Calculated properties

Compound	Case	Theory	Remark	Pairing energy (positive if bound) for F_O[1+] + V_Ti[0] ⇌ (F_O-V_Ti)[1+] [eV]
rutile TiO₂	fluorine–vacancy defect pair (FO–VTi)	HSE06	sensitive to the host's soft mode; the host may rearrange around F_O–v_Ti(+1); F_O–v_Ti can rearrange into a lower defect; the host may rearrange around v_Ti(0)	0.32